DFT results

Within r2SCAN meta-GGA, the ThPt2Ge2(112) surface (space group P4/nmm) is found to have a CO adsorption energy (r2SCAN) of -1.219 eV.
Within r2SCAN meta-GGA, the hexagonal dipalladium silicide(0001) surface (slab: large) is found to have a CO adsorption energy (r2SCAN) of -1.114 eV.